DFT results

When the (11-20) surface of MgZn2Te3 in P3m1 (6.5 Å film) is calculated with DFT-PBE (remark: doubtful: it includes the strain energy of another functional's geometry), the surface energy is 0.32 J m-2. When NbTaLiNaO6 in R3, no. 146 is calculated with DFT-PBE, the effective mass of electrons is 1.40 m_e. We ran DFT-HSE06 on a (110) slab of galena (PbS) in Fm-3m, no. 225 (slab thickness = 8.5 Å) and found that its ionization potential is 5.16 eV. Measurements on PbS (Fm-3m) find an ionisation energy of 5 eV (photoemission threshold). When an isolated sheet of WSSe in R3m, no. 160 (2 layers thick) is calculated with PET-OMat-S+D3(BJ) (machine-learned potential), the cleavage energy Ecl is 0.58 J m-2.